Computed values

With a fit to the RPA's screening (on r2SCAN's bands), we obtain for CsBSe₃ in P2₁/c an inverse range of the screening of 1.17 Å⁻¹. Calculations on LuGaO3 in P63cm with a fit to the RPA's screening (on r2SCAN's bands) yield an inverse range of the screening of 1.46 Å⁻¹. Calculations on Ag₂ZnSiTe₄ in I4̄ with a fit to the RPA's screening (on r2SCAN's bands) yield an inverse range of the screening of 1.17 Å⁻¹. Calculations on copper magnesium tin selenide in I4̄ with a fit to the RPA's screening (on r2SCAN's bands) yield an inverse range of the screening of 1.17 Å⁻¹. With a fit to the RPA's screening (on r2SCAN's bands), we obtain for zinc-blende beryllium sulfide in F4̄3m an inverse range of the screening of 1.33 Å⁻¹. With a fit to the RPA's screening (on r2SCAN's bands), we obtain for Li4Sn3O8 in P4132 an inverse range of the screening of 1.37 Å⁻¹. With a fit to the RPA's screening (on r2SCAN's bands), we obtain for brownmillerite Sr2In2O5 in Ima2 an inverse range of the screening of 1.35 Å⁻¹. Calculations on Ag₂GeSeS₂ in Cmc2₁ with a fit to the RPA's screening (on r2SCAN's bands) yield an inverse range of the screening of 1.23 Å⁻¹.